{"formula": "tin(IV) sulfide", "sg": "Fd-3m", "xc": "perturbation theory (r2SCAN)", "high-frequency dielectric constant used as input to AMSET": 6.4}